DFT results

1. Mg4Sc5Ni [P4/mmm]: PBEsol formation energy -0.1 eV per atom
2. Cs2PbCl4 [C2/m, #12]: LDA (remark: doubtful: it includes the strain energy of another functional's geometry) formation energy -1.8 eV per atom
3. Y6Cu4AgAu [I4/mmm, #139]: r2SCAN formation energy -0.4 eV per atom
4. Sr4PSbICl [P-1], P-1 order: WC (remark: doubtful: it includes the strain energy of another functional's geometry) formation energy -1.6 eV per atom
5. As3SeS2Cl3 [P1, #1], ordered, space group P1, 33% unlike pairs: rVV10 formation energy -0.4 eV per atom
6. CsLuTe2 [P63/mmc, #194]: LDA formation energy -1.3 eV per atom
7. Sc6PtTe2 [P-62m, #189]: PBEsol formation energy -0.9 eV per atom
8. Fe4Zr5Si3 [C2, #5]: PBEsol formation energy -0.2 eV per atom